| Formula | Case | Theory | Remark | Initial-state In 1s core-level binding energy shift relative to the In average in the defect-free film [eV] | Change in the atom's initial-state In 1s binding energy on introducing the defect [eV] |
|---|---|---|---|---|---|
| amorphous-phase InGaZnO4 | In atom (bonded to 5 O; to 6 O without the defect; 2.72 Å from the defect) at interstitial H (charge +1; as a hydroxyl; nearest metals Ga at 2.4 Å, Zn at 2.5 Å, In at 2.7 Å, Ga at 2.8 Å and In at 3.1 Å) | r2SCAN | not checked against measurements; a learned potential made the glass; without the cell's charged background, about 0.2 eV higher per unit of positive charge; with the core hole its sign may differ | 0.33 | 0.17 |